DFT results

hexagonal Mn3Sn (space group P63/mmc, no. 194), (0001)-oriented surface, d_slab = 6.4 Å / PBE / magnetic moment per atom 1.5 μB/atom